Task: estimate the vdW-DF-cx result for a Ta substitutional on Ti in TiMo$_{2}$Si$_{2}$C$_{5}$ in No. 160 (1 in 4).
Answer: N(E) within ~0.4 eV of E$_{F}$ 0.373 states/eV per atom

Q: What does r²SCAN give for an Au substitutional on Ag (7-fold site) in LaAg$_{8}$Te$_{6}$ in No. 148 (1 in 16)?
A: The N(E) within ~0.4 eV of E$_{F}$ is 0.391 states/eV per atom.